With r2SCAN, we obtain for the Al-terminated θ-CuAl2(110) / 4 atomic planes of hcp Ti(0001) / Al-terminated θ-CuAl2(110) junction (bottom-to-top order, commensurate at 1:3:1 surface unit cells, ≤3.7% strain, close-packed directions aligned) (remark: an idealized interface) an interlayer spacing (between the Ti and the upper CuAl2) of 2.05 Å, a minimum interatomic distance d_min(Ti–Al) between Ti and the upper CuAl2 slab of 2.68 Å and a minimum interatomic distance d_min(Ti–Cu) between Ti and the upper CuAl2 slab of 2.79 Å.

Calculations on the hcp Ru(0001) / 7 atomic planes of N-terminated rock-salt TaN(111) / hcp Ru(0001) junction (stack listed bottom to top, 4:3:4 surface unit cells, maximum strain 0.3%, twist between close-packed rows of successive crystals 30° then 30°) with r2SCAN (remark: an idealized interface) yield an interlayer spacing between the lower Ru and the TaN of 1.96 Å, a shortest Ru-N distance across the bottom TaN/Ru interface of 2.10 Å and a shortest Ru-Ta distance across the bottom TaN/Ru interface of 2.88 Å.

Calculations on the bcc Mo(110) / Lu-terminated CrB-type LuSi(010) junction (sequence from the lowest layer up, 9:4 near-coincidence of surface cells, strains within 1.5%, 19° rotation between one crystal's close-packed rows and the next's) with r2SCAN (remark: an idealized interface) yield an interfacial layer separation between the bottom Mo and the top LuSi of 2.45 Å, a smallest Mo–Si spacing between the lower Mo and the upper LuSi of 2.56 Å and a smallest Mo–Lu spacing between the lower Mo and the upper LuSi of 2.66 Å.

Calculations on the CsCl-type RuAl(110) / C11b WSi2(110) junction (sequence from the lowest layer up, 11:8 near-coincidence of surface cells, strains within 2.1%, 13° rotation between one crystal's close-packed rows and the next's) with r2SCAN (remark: an idealized interface) yield an interlayer spacing (between the lower RuAl and the upper WSi2) of 2.30 Å, a shortest Al–Si distance across the lower RuAl/upper WSi2 interface of 2.60 Å, a shortest Al–W distance across the lower RuAl/upper WSi2 interface of 2.68 Å, a shortest Ru–Si distance across the lower RuAl/upper WSi2 interface of 2.31 Å and a shortest Ru–W distance across the lower RuAl/upper WSi2 interface of 2.54 Å.

With r2SCAN, we obtain for 4 atomic planes of cubic (rock-salt) TaC(001) sandwiched between two fcc Rh(111) electrodes (written from the bottom layer up, lattice-matched with 5:3:5 surface cells, strains up to 2.9%, close-packed rows misoriented by 14° at the lower interface and 14° at the upper, upper lead in the same crystal orientation as the lower) (remark: an idealized interface) an interface spacing between TaC and the top Rh of 2.22 Å, a closest C-Rh approach between the TaC and the upper Rh of 2.07 Å and a closest Ta-Rh approach between the TaC and the upper Rh of 2.57 Å.

Calculations on the fcc Cu(111) / 1 atomic plane of bcc Ta(110) / fcc Cu(111) junction (written from the bottom layer up, lattice-matched with 14:10:14 surface cells, strains up to 2.1%, close-packed rows misoriented by 9° at the lower interface and 9° at the upper, upper lead in the same crystal orientation as the lower) with r2SCAN (remark: an idealized interface; a layer is distorted or partly rebuilt; a lower structure may exist) yield an out-of-plane separation Δz between adjacent Ta and lower Cu layers of 2.28 Å and a d_min(Cu–Ta) between the lower Cu and the Ta of 2.60 Å.

Calculations on the L12 Al3Sc(111) / 4 atomic planes of hcp Ru(0001) / L12 Al3Sc(111) junction (written from the bottom layer up, lattice-matched with 3:13:3 surface cells, strains up to 1.8%, close-packed rows misoriented by 16° at the lower interface and 16° at the upper, upper lead in the same crystal orientation as the lower) with r2SCAN (remark: an idealized interface) yield an interlayer spacing (between the lower Al3Sc and the Ru) of 2.19 Å, a shortest Al–Ru distance across the interface between the lower Al3Sc and the Ru layer of 2.42 Å and a shortest Sc–Ru distance across the interface between the lower Al3Sc and the Ru layer of 2.46 Å.

With r2SCAN, we obtain for the C54 TiSi2(001) / 7 atomic planes of N-terminated rock-salt TiN(111) / C54 TiSi2(001) junction (stack read upward, surface cells matched 3:7:3, imposed strain up to 3%, close-packed-row misorientation 18° at the first interface and 18° at the second, lattice constants increasing from a to c) (remark: an idealized interface) an interlayer separation d (TiN/upper TiSi2) of 1.63 Å, a closest N-Si approach between the TiN and the upper TiSi2 of 1.81 Å, a closest N-Ti approach between the TiN and the upper TiSi2 of 1.92 Å, a closest Ti-Si approach between the TiN and the upper TiSi2 of 2.91 Å and a shortest Ti-Ti distance (between the TiN and the upper TiSi2) of 2.75 Å.

With r2SCAN, we obtain for the fcc Cu(111) / W-terminated W5Si3-type W5Si3(110) junction (from bottom to top, 12:2 cell coincidence, strain no more than 1.8%, close-packed rows aligned) (remark: an idealized interface; a lower structure may exist) an interfacial layer separation between the bottom Cu and the top W5Si3 of 1.71 Å, a smallest Cu–Si spacing between the lower Cu and the upper W5Si3 of 2.31 Å and a smallest Cu–W spacing between the lower Cu and the upper W5Si3 of 2.53 Å.

Calculations on the L12 Al3Sc(111) / 11 atomic planes of N-terminated rock-salt TiN(111) / L12 Al3Sc(111) junction (listed from the bottom up, matched at 1:4:1 surface cells, strained by up to 2.3%, close-packed rows parallel, the two leads aligned) with r2SCAN (remark: an idealized interface) yield an interlayer separation d (TiN/upper Al3Sc) of 1.14 Å, a closest N-Al approach between the TiN and the upper Al3Sc of 1.99 Å, a closest N-Sc approach between the TiN and the upper Al3Sc of 2.16 Å, a closest Ti-Al approach between the TiN and the upper Al3Sc of 2.95 Å and a closest Ti-Sc approach between the TiN and the upper Al3Sc of 3.10 Å.

With r2SCAN, we obtain for the Mo-terminated A15 Mo3Al(001) / 7 atomic planes of N-terminated rock-salt TiN(111) / Mo-terminated A15 Mo3Al(001) junction (listed from the bottom up, matched at 3:10:3 surface cells, strained by up to 3.1%, close-packed rows parallel) (remark: an idealized interface; a lower structure may exist) an interlayer separation d (TiN/upper Mo3Al) of 1.30 Å, a closest N-Al approach between the TiN and the upper Mo3Al of 1.89 Å, a closest N-Mo approach between the TiN and the upper Mo3Al of 2.00 Å, a closest Ti-Al approach between the TiN and the upper Mo3Al of 2.76 Å and a closest Ti-Mo approach between the TiN and the upper Mo3Al of 2.81 Å.

Calculations on the bcc Mo(110) / one sheet of graphene / bcc W(110) junction (stack given bottom to top, 8:11:8 coincidence cells, strain up to 2.3%, sequential in-plane rotations 11° then 11° of the close-packed rows relative to the layer below, sheet referenced to its zigzag rows) with r2SCAN+rVV10 (remark: an idealized interface; a layer is distorted or partly rebuilt) yield an interlayer spacing (between the graphene and the upper W) of 2.45 Å and a shortest C-W distance (between the graphene and the upper W) of 2.23 Å.

Calculations on the bcc Mo(110) / CsCl-type ScAl(110) junction (listed from the bottom up, matched at 9:4 surface cells, strained by up to 0.4%, each crystal's close-packed rows turned from the last one's by 19°) with r2SCAN (remark: an idealized interface) yield an interfacial layer separation between the bottom Mo and the top ScAl of 2.34 Å, a smallest Mo–Al spacing between the lower Mo and the upper ScAl of 2.60 Å and a smallest Mo–Sc spacing between the lower Mo and the upper ScAl of 2.69 Å.

With r2SCAN, we obtain for the bcc W(110) / 4 atomic planes of bcc Ta(110) / hcp Ru(0001) junction (stack listed bottom to top, 5:5:6 surface unit cells, maximum strain 2.7%, twist between close-packed rows of successive crystals 0° then 19°) (remark: an idealized interface) a vertical distance between the facing atomic planes of Ta and the Ru above it of 2.32 Å and a minimum interatomic distance d(Ta–Ru) from the Ta to the upper Ru of 2.51 Å.

With r2SCAN+rVV10, we obtain for the fcc Cu(111) / one sheet of h-BN / fcc Cu(111) junction (listed from the bottom up, strained by up to 0.3%, close-packed rows parallel, the two leads twinned, taking the sheet's zigzag rows) (remark: an idealized interface) an interlayer spacing (between the h-BN and the upper Cu) of 3.00 Å, a shortest B-Cu distance (between the h-BN and the upper Cu) of 3.33 Å and a shortest N-Cu distance (between the h-BN and the upper Cu) of 3.00 Å.

Calculations on fcc-Cu(111)/rs-TiN(111)/fcc-Cu(111) with an N-terminated, 15-atomic-layer TiN film (written from the bottom layer up, lattice-matched with 13:9:13 surface cells, strains up to 1%, close-packed rows misoriented by 14° at the lower interface and 14° at the upper, upper lead in the same crystal orientation as the lower) with r2SCAN (remark: an idealized interface) yield an interface spacing between TiN and the top Cu of 1.76 Å, a closest N-Cu approach between the TiN and the upper Cu of 1.91 Å and a closest Ti-Cu approach between the TiN and the upper Cu of 2.77 Å.

Calculations on the RuAl(110)/TaN(111)/RuAl(110) sandwich with CsCl-type RuAl and 7 atomic planes of Ta-terminated rock-salt TaN (stack listed bottom to top, 8:12:8 surface unit cells, maximum strain 3%, twist between close-packed rows of successive crystals 7° then 7°) with r2SCAN (remark: an idealized interface) yield an interlayer separation d (lower RuAl/TaN) of 2.28 Å, a minimum Al–N separation across the lower RuAl/TaN interface of 3.64 Å, a minimum Al–Ta separation across the lower RuAl/TaN interface of 2.74 Å, a minimum Ru–N separation across the lower RuAl/TaN interface of 3.41 Å and a minimum Ru–Ta separation across the lower RuAl/TaN interface of 2.47 Å.

Calculations on the hcp Ru(0001)/fcc Ir(111) interface (bottom-to-top order, ≤0.3% strain, close-packed directions aligned) with r2SCAN (remark: an idealized interface) yield an interlayer spacing at the Ru (bottom)/Ir (top) interface of 2.17 Å and a shortest Ru–Ir distance across the interface between the lower Ru and upper Ir slabs of 2.68 Å.

With r2SCAN, we obtain for the fcc Cu(111) / 3 atomic planes of hcp Ti(0001) / 7 atomic planes of N-terminated rock-salt TiN(111) / fcc Cu(111) junction (listed from the bottom up, matched at 13:9:9:13 surface cells, strained by up to 2.1%, each crystal's close-packed rows turned from the last one's by 14° then 0° then 14°, the two leads aligned) (remark: an idealized interface) an interface spacing between TiN and the top Cu of 1.75 Å, a closest N-Cu approach between the TiN and the upper Cu of 1.91 Å and a closest Ti-Cu approach between the TiN and the upper Cu of 2.75 Å.

Calculations on the bcc Mo(110) / Ta-terminated CuAl2-type Ta2Si(110) junction (sequence from the lowest layer up, 10:3 near-coincidence of surface cells, strains within 2%, 1° rotation between one crystal's close-packed rows and the next's) with r2SCAN (remark: an idealized interface) yield an interfacial layer separation between the bottom Mo and the top Ta2Si of 1.04 Å, a smallest Mo–Si spacing between the lower Mo and the upper Ta2Si of 2.46 Å and a smallest Mo–Ta spacing between the lower Mo and the upper Ta2Si of 3.02 Å.

Calculations on the bcc W(110)/TaN(111)/bcc W(110) junction with 7 atomic layers of Ta-terminated rock-salt TaN (stack listed bottom to top, 6:5:6 surface unit cells, maximum strain 1.3%, twist between close-packed rows of successive crystals 19° then 19°) with r2SCAN (remark: an idealized interface) yield an interface spacing between TaN and the top W of 2.40 Å, a closest N-W approach between the TaN and the upper W of 3.65 Å and a closest Ta-W approach between the TaN and the upper W of 2.63 Å.

Calculations on the BCC Ta (110)/HCP Ru (0001) heterostructure (sequence from the lowest layer up, 9:11 near-coincidence of surface cells, strains within 0.1%, 5° rotation between one crystal's close-packed rows and the next's) with r2SCAN (remark: an idealized interface) yield an interlayer spacing at the Ta (bottom)/Ru (top) interface of 2.28 Å and a shortest Ta–Ru distance across the interface between the lower Ta and upper Ru slabs of 2.58 Å.

Calculations on the Al-terminated θ-CuAl2(110) / one sheet of graphene / Al-terminated θ-CuAl2(110) junction (stack given bottom to top, 1:4:1 coincidence cells, strain up to 1.3%, sequential in-plane rotations 28° then 28° of the close-packed rows relative to the layer below, sheet referenced to its zigzag rows) with r2SCAN+rVV10 (remark: an idealized interface) yield an interlayer spacing (between the graphene and the upper CuAl2) of 3.19 Å, a shortest C-Al distance (between the graphene and the upper CuAl2) of 3.18 Å and a shortest C-Cu distance (between the graphene and the upper CuAl2) of 3.65 Å.

With r2SCAN, we obtain for fcc Au(111) capped by fcc Rh(111) (sequence from the lowest layer up, 13:16 near-coincidence of surface cells, strains within 1.1%, 14° rotation between one crystal's close-packed rows and the next's) (remark: an idealized interface) an interlayer spacing at the Au (bottom)/Rh (top) interface of 2.41 Å and a shortest Au–Rh distance across the interface between the lower Au and upper Rh slabs of 2.65 Å.

With r2SCAN, we obtain for the bcc Mo(110) / 4 atomic planes of bcc Ta(110) / hcp Ru(0001) junction (stack listed bottom to top, 5:5:6 surface unit cells, maximum strain 2.6%, twist between close-packed rows of successive crystals 0° then 19°) (remark: an idealized interface) an out-of-plane separation Δz between adjacent Ta and lower Mo layers of 2.25 Å and a d_min(Mo–Ta) between the lower Mo and the Ta of 2.77 Å.

Calculations on the fcc Rh(111) / 1 atomic plane of rock-salt TiN(001) / fcc Rh(111) junction (bottom-up layer order, 16:11:16 surface meshes in the common cell, largest strain 1.6%, in-plane misorientation of close-packed rows 4° between layers 1 and 2 and 4° between layers 2 and 3, twinned electrodes) with r2SCAN (remark: an idealized interface) yield an interface spacing between TiN and the top Rh of 2.27 Å, a closest N-Rh approach between the TiN and the upper Rh of 2.20 Å and a closest Ti-Rh approach between the TiN and the upper Rh of 2.46 Å.

With r2SCAN, we obtain for the bcc Mo(110) / δ-Ni2Si(010) junction (listed from the bottom up, matched at 9:2 surface cells, strained by up to 2.4%, each crystal's close-packed rows turned from the last one's by 6°) (remark: an idealized interface) an interfacial layer separation between the bottom Mo and the top Ni2Si of 2.20 Å, a smallest Mo–Si spacing between the lower Mo and the upper Ni2Si of 2.52 Å and a smallest Mo–Ni spacing between the lower Mo and the upper Ni2Si of 2.48 Å.

Calculations on the hcp Ru(0001) / L12 Al3Lu(111) junction (sequence from the lowest layer up, 13:3 near-coincidence of surface cells, strains within 2.3%, 16° rotation between one crystal's close-packed rows and the next's) with r2SCAN (remark: an idealized interface) yield an interfacial layer separation between the bottom Ru and the top Al3Lu of 2.22 Å, a smallest Ru–Al spacing between the lower Ru and the upper Al3Lu of 2.43 Å and a smallest Ru–Lu spacing between the lower Ru and the upper Al3Lu of 2.56 Å.

With r2SCAN, we obtain for the fcc Cu(111) / Ti-terminated C49 TiSi2(010) junction (from bottom to top, 16:7 cell coincidence, strain no more than 0.5%, close-packed rows aligned) (remark: an idealized interface) an interfacial layer separation between the bottom Cu and the top TiSi2 of 2.18 Å, a smallest Cu–Si spacing between the lower Cu and the upper TiSi2 of 2.41 Å and a smallest Cu–Ti spacing between the lower Cu and the upper TiSi2 of 2.45 Å.

With r2SCAN, we obtain for the bcc Mo(110)/TaN(111)/bcc Mo(110) junction with 7 atomic layers of Ta-terminated rock-salt TaN (stack listed bottom to top, 6:5:6 surface unit cells, maximum strain 0.9%, twist between close-packed rows of successive crystals 19° then 19°) (remark: an idealized interface) an interface spacing between TaN and the top Mo of 2.39 Å, a closest N-Mo approach between the TaN and the upper Mo of 3.77 Å and a closest Ta-Mo approach between the TaN and the upper Mo of 2.63 Å.

With r2SCAN, we obtain for the fcc Ir(111) / C11b WSi2(110) junction (listed from the bottom up, matched at 3:1 surface cells, strained by up to 2.3%, close-packed rows parallel) (remark: an idealized interface) an interfacial layer separation between the bottom Ir and the top WSi2 of 2.18 Å, a smallest Ir–Si spacing between the lower Ir and the upper WSi2 of 2.35 Å and a smallest Ir–W spacing between the lower Ir and the upper WSi2 of 2.71 Å.

Calculations on the CsCl-type RhAl(110) / one sheet of graphene / CsCl-type RhAl(110) junction (stack given bottom to top, 5:12:5 coincidence cells, strain up to 0.6%, sequential in-plane rotations 5° then 5° of the close-packed rows relative to the layer below, sheet referenced to its zigzag rows) with r2SCAN+rVV10 (remark: an idealized interface) yield an interlayer spacing (between the lower RhAl and the graphene) of 3.52 Å, a shortest Al-C distance (between the lower RhAl and the graphene) of 3.47 Å and a shortest Rh-C distance (between the lower RhAl and the graphene) of 3.61 Å.